First-principles data

r²SCAN predicts that V3NbAl2N2 [P3m1] (-3% biaxial strain in the (11-20) plane) has a theoretical energy gap of 0.00 eV.
MACE-MPA-0 (machine-learned potential) gives Ca2Ta3O8 [C2/m] (remark: without LO-TO splitting) a highest phonon wavenumber at q = 0 (without LO–TO splitting) of 644 cm^-1.
PBEsol predicts that AlIrZrMg [F-43m, cubic] has an average volume per atom of 16.3 Å³ per atom.
HSEsol gives Ag3Pt2 [I4/mmm, tetragonal] a theoretical energy gap of 0.00 eV.
GAM predicts that Li2UO4 [Cmmm] has a bulk elastic modulus of 42 GPa.
BLYP gives Fe3RuTi4 [I4/mmm, tetragonal] a N(E) within ~0.4 eV of E_F of 0.512 states/eV per atom.
SevenNet-l3i5 (machine-learned potential) gives IrNdSb [I41md, tetragonal] (remark: without LO-TO splitting) a highest phonon wavenumber at q = 0 (without LO–TO splitting) of 217 cm^-1.
PBEsol predicts that CaLa2Ag6 [P6/mmm] (-1.6% uniaxial strain along [11-20]) has a N(E) within ~0.2 eV of E_F of 0.785 states/eV per atom, a total energy per atom referenced to zero strain of 0.842 meV atom⁻¹ and a uniaxial tensile stress (negative in compression) of -0.782 GPa.
rev-vdW-DF2 gives SnAl2GaRhSc3Ge [Pm, monoclinic] a N(E) within ~0.4 eV of E_F of 0.365 states/eV per atom.
LDA predicts that Pd2NpSi2 [I4/mmm, tetragonal] (ε_biax = +1.2% in the (110) plane) (remark: not the ground state) has a net spin moment of 0.74 μB/atom.
r²SCAN predicts that HgCd2PbSe4 [Aem2, orthorhombic] has a theoretical energy gap of 1.05 eV.
rev-vdW-DF2 predicts that PtGeO2 [P4/nmm, tetragonal] has a theoretical energy gap of 0.00 eV.
PBEsol predicts that rhombohedral LAO has an a of 5.353 angstrom, a length of lattice vector c of 13.04 angstrom, a mass density of 6.583 g/cm³ and an average distance from each atom to its closest neighbor of 2.016 angstrom. Experiment gives LaAlO3 (R-3c) a = 3.792 Å (pseudocubic perovskite, single crystal, pseudocubic cell) and a density of 6.51 g/cm³ (pseudocubic perovskite, single crystal, 298 K).
PBEsol gives Ga2Ru3Mo3 [R3m, rhombohedral] an average volume per atom of 14.2 Å³ per atom.
optB88-vdW predicts that Ti3SnO [Pm-3m] has a net spin moment of 0.43 μB/atom.
r²SCAN predicts that InPd2Zr2P [I-42d, tetragonal] (ε_biax = +0.75% in the (100) plane) has a length of lattice vector c of 12.60 angstrom, a mass density of 7.494 g/cm³, an average distance from each atom to its closest neighbor of 2.653 angstrom, a minimum distance from Pd to its nearest neighbors of 2.619 angstrom, a distance from palladium to the furthest atom in its first coordination sphere of 2.767 angstrom and a lattice strain Δd/d_0 of the (100) planes of -0.816 %.